amorphous HfO2 with 6.7 OH per nm², reaction HfCl4 → HfCl3* + Cl* at a full inhibitor layer of CF3C2H4SH (bound by CF3C2H4SH + OH* → C3H4SF3* + H2O; 3.3 per nm²), 1.19 nm² cell, gas at 10 Pa
functional: transition-state theory on rev-vdW-DF2//r2SCAN+rVV10
remark: not checked against measurements; from a constrained structure, not a true saddle; one patch of a glass that a learned potential made; the top may be a constrained point on the way into the layer; with estimated vibrations
base-10 logarithm of the unimolecular rate constant from the adsorbed state in s⁻¹ at 250 °C: 5.4